Computed values

crystal & case & functional & remark & result \\
\hline
the reaction SiH3CH3* → SiH2CH3* + H* on Si-terminated TaSi2(10-12) precovered with 15.7 F per nm² & 1.53 nm² cell & optB88-vdW//rev-vdW-DF2 & the same calculation in rev-vdW-DF2 missed its lab check on clean surfaces' barriers; the surface itself rearranges; the layer rearranges into a lower form than its reference; the layer has a lower arrangement that the search missed; counts from the reactant's rearranged layer; the search may have missed a lower arrangement of the layer; may include a further rebuilding of the surface & activation barrier from the adsorbed reactant 0.57 eV \\
CH3CHCHCH2* → CH2CHCHCH2* + H* on Ir(100) & - & r2SCAN+rVV10//rev-vdW-DF2 & the same calculation in rev-vdW-DF2 missed its lab check & activation barrier from the adsorbed reactant 0.32 eV \\
Al(CH3)2–Cl bond-breaking step Al(CH3)2Cl* → Al(CH3)2* + Cl* on Al-terminated Al3Ta(110) with 8.6 CH3O nm⁻² preadsorbed & 1.4 nm² cell & r2SCAN+rVV10//rev-vdW-DF2 & the same calculation in rev-vdW-DF2 missed its lab check on clean surfaces' barriers; an adsorbed state may be short-lived; the layer has a lower arrangement that the search missed; the saddle has no imaginary mode on a rigid slab; the surface itself rearranges; the layer rearranges into a higher form than its reference, and a lower one may exist & activation barrier from the adsorbed reactant 2.05 eV \\
reaction SiH2Cl2* → SiH2Cl* + Cl* on Si-terminated PtSi(011) (axes b < a < c) precovered with 4.4 PF3 per nm² & 1.58 nm² cell & RPBE//rev-vdW-DF2 & the layer has a lower arrangement that the search missed; the surface itself rearranges; the layer rearranges into a higher form than its reference, and a lower one may exist; the search may have missed a lower arrangement of the layer & activation barrier from the adsorbed reactant 1.61 eV; energy of the transition state relative to the gas-phase reactant 1.71 eV; energy of the transition state less that on the clean surface, both relative to the gas 0.82 eV \\
the reaction Ni(EtCp)2* → Ni(EtCp)* + (EtCp)* on Al-terminated NiAl(100) & - & RPBE//rev-vdW-DF2 & DFT didn't follow the whole path & activation barrier from the adsorbed reactant 0.58 eV; energy of the transition state relative to the gas-phase reactant -0.09 eV \\
the reaction HI* → H* + I* on Mo(110) precovered with 2.3 (Cp) per nm² & 1.75 nm² cell & optB88-vdW//rev-vdW-DF2 & the same calculation in rev-vdW-DF2 missed its lab check on clean surfaces' barriers; the saddle is mainly another motion than the bond's breaking & activation barrier from the adsorbed reactant 0.05 eV; reverse activation barrier from the separately adsorbed products 2.59 eV \\
the reaction SiH3CH3* → SiH2CH3* + H* on Si-terminated Mo3Si(110) precovered with 7.4 Br per nm² & 1.35 nm² cell & optB88-vdW//rev-vdW-DF2 & the same calculation in rev-vdW-DF2 missed its lab check on clean surfaces' barriers; the layer rearranges into a higher form than its reference, and a lower one may exist & activation barrier from the adsorbed reactant 1.14 eV; reverse activation barrier from the separately adsorbed products 0.49 eV; energy of the transition state relative to the gas-phase reactant 0.82 eV \\
reaction Hf(NH3)CpCl3* → HfCpCl3* + NH3* on Hf/N-terminated HfN(100) & - & optB88-vdW//rev-vdW-DF2 & the same calculation in rev-vdW-DF2 missed its lab check; an adsorbate's ring lies on the surface, and has nearly left its metal; the barrier may be far too high, as the path may not begin at the reactant's lowest pose & activation barrier from the adsorbed reactant 1.01 eV \\
surface dissociation step NH3* + * → NH2* + H* on Si/Ti-terminated Ti5Si3(0001) & - & RPBE//rev-vdW-DF2 & the program warned about an electronic state & activation barrier from the adsorbed reactant 0.93 eV; energy of the transition state relative to the gas-phase reactant 0.10 eV \\
elementary step CH3N* → CH2N* + H* on the Al/Cu-terminated θ-CuAl2(101) surface & - & r2SCAN+rVV10//rev-vdW-DF2 & the same calculation in rev-vdW-DF2 missed its lab check & activation barrier from the adsorbed reactant 1.42 eV \\
dissociation of SiCl3N(C(CH3)(NCH(CH3)2))(CH(CH3)2)* into SiCl2N(C(CH3)(NCH(CH3)2))(CH(CH3)2)* and Cl* on Co/Si-terminated CoSi2(110) & - & optB88-vdW//rev-vdW-DF2 & the same calculation in rev-vdW-DF2 missed its lab check; a lower, chelated state may have been missed & activation barrier from the adsorbed reactant 0.71 eV \\
C–H activation step C5H6(a) → C5H5(a) + H(a) on platinum (111) & - & optB88-vdW//rev-vdW-DF2 & the same calculation in rev-vdW-DF2 missed its lab check & activation barrier from the adsorbed reactant 0.84 eV; energy of the transition state relative to the gas-phase reactant -1.41 eV \\
elementary step CH3OH* → CH3O* + H* on C2H5-covered Ru(0001) with 5.9 preadsorbed C2H5 per nm² & 1.02 nm² cell & r2SCAN+rVV10//rev-vdW-DF2 & the same calculation in rev-vdW-DF2 missed its lab check on clean surfaces' barriers & activation barrier from the adsorbed reactant 0.84 eV; reverse activation barrier from the separately adsorbed products 1.27 eV; energy of the transition state relative to the gas-phase reactant 0.45 eV \\
reaction Co(EtCp)2* → Co(EtCp)* + (EtCp)* on Co(0001) & - & RPBE//rev-vdW-DF2 & the path may rise further; only an estimate, as no saddle converged; the reactant is unbound in this method, so this means little & activation barrier from the adsorbed reactant 1.98 eV \\
Ni(CH2CHCH2)(CH2CHCH)–H bond-breaking step Ni(CH2CHCH2)2* → Ni(CH2CHCH2)(CH2CHCH)* + H* on Si-terminated NiSi2(111) with 5.2 CH3 nm⁻² preadsorbed & 1.15 nm² cell & RPBE//rev-vdW-DF2 & the reactant is unbound in this method, so this means little & activation barrier from the adsorbed reactant 1.50 eV \\
N2H4* dissociation to NH2NH* and H* on the Rh(211) surface with 1.7 preadsorbed EtCp ligands per nm² & 1.78 nm² cell & RPBE//rev-vdW-DF2 & - & activation barrier from the adsorbed reactant 0.82 eV; reverse activation barrier from the separately adsorbed products 1.19 eV \\